Calculated properties

Cr5O8 in C2/m by r²SCAN+U -> bare plasma frequency ω_pl 1.22 eV, rms band velocity at the Fermi level 1.11 ×10⁵ m/s, ρ_0λ product 39.0 ×10⁻¹⁶ Ω m², lowest plasma frequency ω_p 0.75 eV, maximum plasma energy ħω_p 1.68 eV, best-axis ρλ 22.6 ×10⁻¹⁶ Ω m²
Y2RhPt3Al4 in P-4m2 by DFT (r2SCAN) -> bare plasma frequency ω_pl 4.28 eV, rms band velocity at the Fermi level 4.32 ×10⁵ m/s, ρ_0λ product 13.5 ×10⁻¹⁶ Ω m², lowest plasma frequency ω_p 3.48 eV, maximum plasma energy ħω_p 4.62 eV, best-axis ρλ 11.3 ×10⁻¹⁶ Ω m²
YAgSn in P63mc by DFT (r2SCAN) -> bare plasma frequency ω_pl 1.80 eV, rms band velocity at the Fermi level 4.93 ×10⁵ m/s, ρ_0λ product 83.6 ×10⁻¹⁶ Ω m², lowest plasma frequency ω_p 1.23 eV, maximum plasma energy ħω_p 2.02 eV, best-axis ρλ 68.7 ×10⁻¹⁶ Ω m²
Y4NiAl in P21/m by DFT (r2SCAN) -> bare plasma frequency ω_pl 2.08 eV, rms band velocity at the Fermi level 2.31 ×10⁵ m/s, ρ_0λ product 28.6 ×10⁻¹⁶ Ω m², lowest plasma frequency ω_p 1.78 eV, maximum plasma energy ħω_p 2.36 eV, best-axis ρλ 22.9 ×10⁻¹⁶ Ω m²
Ti4Ir5Zn in P4/mmm by DFT (r2SCAN) -> bare plasma frequency ω_pl 3.84 eV, rms band velocity at the Fermi level 3.49 ×10⁵ m/s, ρ_0λ product 14.5 ×10⁻¹⁶ Ω m², lowest plasma frequency ω_p 2.21 eV, maximum plasma energy ħω_p 4.43 eV, best-axis ρλ 11.0 ×10⁻¹⁶ Ω m²
Ag5Ga2Sn in Immm by DFT (r2SCAN) -> bare plasma frequency ω_pl 6.84 eV, rms band velocity at the Fermi level 10.5 ×10⁵ m/s, ρ_0λ product 11.8 ×10⁻¹⁶ Ω m², lowest plasma frequency ω_p 6.23 eV, maximum plasma energy ħω_p 7.15 eV, best-axis ρλ 10.7 ×10⁻¹⁶ Ω m²
Zr6P2N in C2/m by DFT (r2SCAN) -> bare plasma frequency ω_pl 2.89 eV, rms band velocity at the Fermi level 3.27 ×10⁵ m/s, ρ_0λ product 20.2 ×10⁻¹⁶ Ω m², lowest plasma frequency ω_p 2.06 eV, maximum plasma energy ħω_p 3.65 eV, best-axis ρλ 12.8 ×10⁻¹⁶ Ω m²
La3Ni6Zn2 in Im-3m by DFT (r2SCAN) -> bare plasma frequency ω_pl 2.09 eV, rms band velocity at the Fermi level 2.18 ×10⁵ m/s, ρ_0λ product 26.7 ×10⁻¹⁶ Ω m²
ZrNbW4 in F-43m by DFT (r2SCAN) -> bare plasma frequency ω_pl 4.90 eV, rms band velocity at the Fermi level 6.13 ×10⁵ m/s, ρ_0λ product 13.1 ×10⁻¹⁶ Ω m²
BaMg4In in Cmcm by DFT (r2SCAN) -> bare plasma frequency ω_pl 3.37 eV, rms band velocity at the Fermi level 4.88 ×10⁵ m/s, ρ_0λ product 22.9 ×10⁻¹⁶ Ω m², lowest plasma frequency ω_p 2.79 eV, maximum plasma energy ħω_p 4.18 eV, best-axis ρλ 16.2 ×10⁻¹⁶ Ω m²
NbVSnC in P-3m1 by DFT (r2SCAN) -> bare plasma frequency ω_pl 4.52 eV, rms band velocity at the Fermi level 4.76 ×10⁵ m/s, ρ_0λ product 12.4 ×10⁻¹⁶ Ω m², lowest plasma frequency ω_p 2.63 eV, maximum plasma energy ħω_p 5.21 eV, best-axis ρλ 9.32 ×10⁻¹⁶ Ω m²
Ba3RhIn2 in C2/c by DFT (r2SCAN) -> bare plasma frequency ω_pl 2.09 eV, rms band velocity at the Fermi level 3.21 ×10⁵ m/s, ρ_0λ product 38.8 ×10⁻¹⁶ Ω m², lowest plasma frequency ω_p 1.24 eV, maximum plasma energy ħω_p 2.94 eV, best-axis ρλ 22.2 ×10⁻¹⁶ Ω m²
SrCu2Zn5 in Immm by DFT (r2SCAN) -> bare plasma frequency ω_pl 6.02 eV, rms band velocity at the Fermi level 7.67 ×10⁵ m/s, ρ_0λ product 11.3 ×10⁻¹⁶ Ω m², lowest plasma frequency ω_p 5.50 eV, maximum plasma energy ħω_p 6.94 eV, best-axis ρλ 8.74 ×10⁻¹⁶ Ω m²
TaNi2Te3 in P21/m by r²SCAN+rVV10 -> bare plasma frequency ω_pl 1.94 eV, rms band velocity at the Fermi level 3.01 ×10⁵ m/s, ρ_0λ product 42.5 ×10⁻¹⁶ Ω m², lowest plasma frequency ω_p 0.65 eV, maximum plasma energy ħω_p 3.04 eV, best-axis ρλ 18.0 ×10⁻¹⁶ Ω m²
V3C2P in P63/mmc by DFT (r2SCAN) -> bare plasma frequency ω_pl 4.47 eV, rms band velocity at the Fermi level 3.40 ×10⁵ m/s, ρ_0λ product 9.07 ×10⁻¹⁶ Ω m², lowest plasma frequency ω_p 4.33 eV, maximum plasma energy ħω_p 4.75 eV, best-axis ρλ 8.55 ×10⁻¹⁶ Ω m²
Ni2Pd4Cu3 in C2/m by DFT (r2SCAN) -> bare plasma frequency ω_pl 5.21 eV, rms band velocity at the Fermi level 4.65 ×10⁵ m/s, ρ_0λ product 10.4 ×10⁻¹⁶ Ω m², lowest plasma frequency ω_p 4.50 eV, maximum plasma energy ħω_p 6.06 eV, best-axis ρλ 6.74 ×10⁻¹⁶ Ω m²
ScTiSnN in P63mc by DFT (r2SCAN) -> bare plasma frequency ω_pl 4.59 eV, rms band velocity at the Fermi level 5.34 ×10⁵ m/s, ρ_0λ product 13.1 ×10⁻¹⁶ Ω m², lowest plasma frequency ω_p 2.72 eV, maximum plasma energy ħω_p 5.28 eV, best-axis ρλ 10.1 ×10⁻¹⁶ Ω m²
Pd9Cu2Te in P4/mmm by DFT (r2SCAN) -> bare plasma frequency ω_pl 3.66 eV, rms band velocity at the Fermi level 2.73 ×10⁵ m/s, ρ_0λ product 12.1 ×10⁻¹⁶ Ω m², lowest plasma frequency ω_p 3.55 eV, maximum plasma energy ħω_p 3.71 eV, best-axis ρλ 12.0 ×10⁻¹⁶ Ω m²
Y2Ta4In3C3 in C2/c by DFT (r2SCAN) -> bare plasma frequency ω_pl 2.29 eV, rms band velocity at the Fermi level 3.01 ×10⁵ m/s, ρ_0λ product 30.1 ×10⁻¹⁶ Ω m², lowest plasma frequency ω_p 1.64 eV, maximum plasma energy ħω_p 2.72 eV, best-axis ρλ 22.0 ×10⁻¹⁶ Ω m²
Hf2Pd3 in C2/m by DFT (r2SCAN) -> bare plasma frequency ω_pl 3.84 eV, rms band velocity at the Fermi level 4.72 ×10⁵ m/s, ρ_0λ product 17.1 ×10⁻¹⁶ Ω m², lowest plasma frequency ω_p 3.22 eV, maximum plasma energy ħω_p 4.33 eV, best-axis ρλ 14.8 ×10⁻¹⁶ Ω m²
LaRhSn in Pnma by DFT (r2SCAN) -> bare plasma frequency ω_pl 2.63 eV, rms band velocity at the Fermi level 4.81 ×10⁵ m/s, ρ_0λ product 36.1 ×10⁻¹⁶ Ω m², lowest plasma frequency ω_p 2.30 eV, maximum plasma energy ħω_p 3.14 eV, best-axis ρλ 27.5 ×10⁻¹⁶ Ω m²
CaZnAl3 in I4mm by DFT (r2SCAN) -> bare plasma frequency ω_pl 4.85 eV, rms band velocity at the Fermi level 8.98 ×10⁵ m/s, ρ_0λ product 20.7 ×10⁻¹⁶ Ω m², lowest plasma frequency ω_p 2.54 eV, maximum plasma energy ħω_p 5.66 eV, best-axis ρλ 15.5 ×10⁻¹⁶ Ω m²
Sn3Bi2 in Immm by r²SCAN+rVV10 -> bare plasma frequency ω_pl 7.08 eV, rms band velocity at the Fermi level 10.6 ×10⁵ m/s, ρ_0λ product 11.1 ×10⁻¹⁶ Ω m², lowest plasma frequency ω_p 5.68 eV, maximum plasma energy ħω_p 8.29 eV, best-axis ρλ 8.46 ×10⁻¹⁶ Ω m²
Ca8LaPt6 in R-3 by DFT (r2SCAN) -> bare plasma frequency ω_pl 2.60 eV, rms band velocity at the Fermi level 4.42 ×10⁵ m/s, ρ_0λ product 32.9 ×10⁻¹⁶ Ω m², lowest plasma frequency ω_p 2.50 eV, maximum plasma energy ħω_p 2.78 eV, best-axis ρλ 28.4 ×10⁻¹⁶ Ω m²
YZrPb in P4/nmm by DFT (r2SCAN) -> bare plasma frequency ω_pl 1.84 eV, rms band velocity at the Fermi level 2.36 ×10⁵ m/s, ρ_0λ product 38.6 ×10⁻¹⁶ Ω m², lowest plasma frequency ω_p 1.14 eV, maximum plasma energy ħω_p 2.11 eV, best-axis ρλ 30.4 ×10⁻¹⁶ Ω m²
Ba2SrSn2As4 in C2/m by r²SCAN+rVV10 -> bare plasma frequency ω_pl 2.91 eV, rms band velocity at the Fermi level 9.04 ×10⁵ m/s, ρ_0λ product 52.9 ×10⁻¹⁶ Ω m², lowest plasma frequency ω_p 0.29 eV, maximum plasma energy ħω_p 4.90 eV, best-axis ρλ 18.7 ×10⁻¹⁶ Ω m²
ScPtCuAl in F-43m by DFT (r2SCAN) -> bare plasma frequency ω_pl 5.34 eV, rms band velocity at the Fermi level 6.24 ×10⁵ m/s, ρ_0λ product 11.1 ×10⁻¹⁶ Ω m²
K2YbHgF6 in C2 by DFT (r2SCAN) -> bare plasma frequency ω_pl 0.24 eV, rms band velocity at the Fermi level 0.71 ×10⁵ m/s, ρ_0λ product 741 ×10⁻¹⁶ Ω m², lowest plasma frequency ω_p 0.17 eV, maximum plasma energy ħω_p 0.30 eV, best-axis ρλ 492 ×10⁻¹⁶ Ω m²
ZnGa2AlAs4 in I-42m by DFT (r2SCAN) -> bare plasma frequency ω_pl 3.58 eV, rms band velocity at the Fermi level 5.72 ×10⁵ m/s, ρ_0λ product 23.1 ×10⁻¹⁶ Ω m²
La2IrCu in P4/mmm by DFT (r2SCAN) -> bare plasma frequency ω_pl 4.80 eV, rms band velocity at the Fermi level 5.51 ×10⁵ m/s, ρ_0λ product 12.3 ×10⁻¹⁶ Ω m², lowest plasma frequency ω_p 4.21 eV, maximum plasma energy ħω_p 5.06 eV, best-axis ρλ 10.9 ×10⁻¹⁶ Ω m²
Fe3Sn2S2 in R-3m by DFT (r2SCAN) -> bare plasma frequency ω_pl 3.95 eV, rms band velocity at the Fermi level 4.81 ×10⁵ m/s, ρ_0λ product 19.4 ×10⁻¹⁶ Ω m², lowest plasma frequency ω_p 3.64 eV, maximum plasma energy ħω_p 4.10 eV, best-axis ρλ 17.4 ×10⁻¹⁶ Ω m²
Ti8InBi2 in C2/m by DFT (r2SCAN) -> bare plasma frequency ω_pl 1.14 eV, rms band velocity at the Fermi level 1.42 ×10⁵ m/s, ρ_0λ product 69.0 ×10⁻¹⁶ Ω m², lowest plasma frequency ω_p 0.53 eV, maximum plasma energy ħω_p 1.52 eV, best-axis ρλ 50.7 ×10⁻¹⁶ Ω m²